## amorphous-phase InGaZnO4, Zn atom (bonded to 4 O; 3.65 Å from the defect) at interstitial H (charge -1; as H on metal; nearest metals In at 1.7 Å, Ga at 2.4 Å, In at 2.6 Å, In at 3.1 Å and In at 3.2 Å)
DFT-r2SCAN results
remark: not checked against measurements; a learned potential made the glass; usually not the lowest form at this charge; without the cell's charged background, about 0.2 eV higher per unit of positive charge; with the core hole its sign may differ
Zn 1s binding energy shift in the initial-state approximation, relative to the Zn mean in the pristine film: -0.55 eV
initial-state chemical shift of the Zn 1s XPS binding energy from the same atom's defect-free value: -0.03 eV